Calculated properties

Calculations on an O atom (bonded to 1 Ga and 3 Zn; 3.76 Å from the defect) at interstitial H (charge -1; as a hydroxyl; nearest metals Zn at 2.2 Å, Zn at 2.4 Å, Zn at 2.4 Å, Zn at 2.5 Å and Zn at 2.6 Å) in gallium zinc oxide (amorphous, 1 Ga per 2 Zn) with LAK on r2SCAN geometries (remark: such values missed their lab check; a learned potential made the glass; metals trap two of the electrons, and in HSE06 such forms are almost never as stable as charge +1; includes a lasting rearrangement of the glass) yield an electric quadrupole coupling constant C_Q of the O-17 nucleus of 2.48 MHz. With LAK on r2SCAN geometries, we obtain for an O atom (bonded to 1 In, 1 Ga and 1 Zn; to 2 In, 1 Ga and 1 Zn without the defect; 2.29 Å from the defect) at an O vacancy with one H 3.3 Å away (charge -1; as H on metal; the missing O was bonded to 2 Ga and 1 Zn; the metals nearest to the vacant site are Ga at 1.6 Å, In at 2.0 Å, Ga at 2.2 Å, Zn at 3.3 Å and In at 3.7 Å) in amorphous In-Ga-Zn oxide (In:Ga:Zn = 10:1:1) (remark: such values missed their lab check; a learned potential made the glass; it may ionize in a larger cell; metals trap two of the electrons, and in HSE06 such forms are almost never as stable as charge +1; includes a lasting rearrangement of the glass) an electric quadrupole coupling constant C_Q of the O-17 nucleus of -5.65 MHz. With HSE06 on r2SCAN geometries, we obtain for an O atom (bonded to 4 Zn; 3.34 Å from the defect) at an O vacancy holding one H (charge -1; as H on metal; the missing O was bonded to 1 Ga and 3 Zn; nearest metals Ga at 1.6 Å, Zn at 1.7 Å, Zn at 2.1 Å, Zn at 2.2 Å and Zn at 3.0 Å) in gallium zinc oxide (amorphous, 1 Ga per 5 Zn) (remark: such values missed their lab check; a learned potential made the glass; it may ionize in a larger cell; metals trap two of the electrons, and in HSE06 such forms are almost never as stable as charge +1) an electric quadrupole coupling constant C_Q of the O-17 nucleus of -1.30 MHz. With HSE06 on r2SCAN geometries, we obtain for an O atom (bonded to 2 In and 2 Ga; 3.47 Å from the defect) at interstitial H (charge -1; as a hydroxyl; nearest metals In at 2.6 Å, In at 2.7 Å, In at 2.7 Å, In at 3.0 Å and In at 3.1 Å) in amorphous In-Ga-Zn oxide (In:Ga:Zn = 4:1:1) (remark: such values missed their lab check; a learned potential made the glass; it may ionize in a larger cell; metals trap two of the electrons, and in HSE06 such forms are almost never as stable as charge +1) an electric quadrupole coupling constant C_Q of the O-17 nucleus of 3.99 MHz. With r2SCAN with semicore states, we obtain for an O atom (bonded to 2 Ga and 1 Zn at 1.81 to 1.89 Å) in gallium zinc oxide (amorphous, 1 Ga per 1 Zn) (sample 3, generated by quenching, no defect introduced) (remark: such values missed their lab check; a learned potential made the glass) an electric quadrupole coupling constant C_Q of the O-17 nucleus of 5.20 MHz. Calculations on an O atom (bonded to 3 In and 1 Zn; to 4 In without the defect; 3.77 Å from the defect) at an O vacancy (charge +2; the missing O was bonded to 3 In and 1 Ga; nearest metals In at 2.4 Å, In at 2.4 Å, In at 2.5 Å, Ga at 2.6 Å and Ga at 2.6 Å) in amorphous indium gallium zinc oxide with an atomic ratio of In:Ga:Zn = 2:3:1 with r²SCAN (remark: such values missed their lab check; a learned potential made the glass; includes a lasting rearrangement of the glass) yield an electric quadrupole coupling constant C_Q of the O-17 nucleus of 3.31 MHz and a ηQ of 0.41. Calculations on an O atom (bonded to 4 In; 2.96 Å from the defect) at an O vacancy holding one H (charge +1; as H on metal; the missing O was bonded to 3 In; nearest metals In at 2.1 Å, In at 2.3 Å, In at 2.5 Å, Zn at 3.4 Å and In at 3.5 Å) in amorphous indium gallium zinc oxide with an atomic ratio of In:Ga:Zn = 5:1:6 with HSE06 on r2SCAN geometries (remark: such values missed their lab check; a learned potential made the glass) yield an electric quadrupole coupling constant C_Q of the O-17 nucleus of 3.46 MHz. Calculations on an O atom (bonded to 2 In and 1 Zn; 2.63 Å from the defect) at an O vacancy holding one H (charge +1; as H on metal; the missing O was bonded to 3 In and 1 Zn; nearest metals In at 2.1 Å, Zn at 2.4 Å, In at 2.6 Å, In at 2.7 Å and In at 3.0 Å) in amorphous In-Zn oxide (In:Zn = 2:1) with r²SCAN (remark: such values missed their lab check; a learned potential made the glass; includes a lasting rearrangement of the glass) yield an electric quadrupole coupling constant C_Q of the O-17 nucleus of -2.57 MHz and a ηQ of 0.63. With r²SCAN, we obtain for an O atom (bonded to 1 In and 2 Ga; 3.00 Å from the defect) at an O vacancy holding one H (charge -1; as H on metal; the missing O was bonded to 2 In and 1 Ga; nearest metals Ga at 2.0 Å, In at 2.4 Å, In at 2.4 Å, Zn at 3.1 Å and Ga at 3.1 Å) in amorphous In-Ga-Zn oxide (In:Ga:Zn = 2:1:3) (remark: such values missed their lab check; a learned potential made the glass; it may ionize in a larger cell; metals trap two of the electrons, and in HSE06 such forms are almost never as stable as charge +1; includes a lasting rearrangement of the glass) an electric quadrupole coupling constant C_Q of the O-17 nucleus of 3.22 MHz and a ηQ of 0.69. Calculations on an O atom (bonded to 1 Ga and 2 Zn; 3.14 Å from the defect) (the higher in coupling of 2 such) at an O vacancy (charge 0; the missing O was bonded to 1 Ga and 3 Zn; nearest metals Ga at 1.4 Å, Zn at 1.7 Å, Zn at 1.7 Å, Zn at 2.3 Å and Zn at 3.3 Å) in amorphous indium gallium zinc oxide with an atomic ratio of In:Ga:Zn = 1:1:2 with LAK on r2SCAN geometries (remark: such values missed their lab check; a learned potential made the glass) yield an electric quadrupole coupling constant C_Q of the O-17 nucleus of 5.16 MHz. With LAK on r2SCAN geometries, we obtain for an O atom (bonded to 3 Ga; 3.81 Å from the defect) at interstitial H (charge -1; as a hydroxyl; nearest metals Ga at 2.4 Å, Ga at 2.5 Å, Ga at 2.6 Å, Ga at 3.1 Å and Ga at 3.2 Å) in gallium zinc oxide (amorphous, 5 Ga per 1 Zn) (remark: such values missed their lab check; a learned potential made the glass; metals trap two of the electrons; includes a lasting rearrangement of the glass) an electric quadrupole coupling constant C_Q of the O-17 nucleus of 5.87 MHz. Calculations on an O atom (bonded to 1 In, 1 Ga and 2 Zn; 3.28 Å from the defect) at an O vacancy (charge 0; the missing O was bonded to 2 In and 1 Ga; nearest metals In at 1.4 Å, In at 2.3 Å, Ga at 2.4 Å, In at 3.1 Å and Zn at 3.2 Å) in amorphous InGaZnO4 (cooled at 3 K/ps) with LAK on r2SCAN geometries (remark: such values missed their lab check; a learned potential made the glass) yield an electric quadrupole coupling constant C_Q of the O-17 nucleus of -1.98 MHz.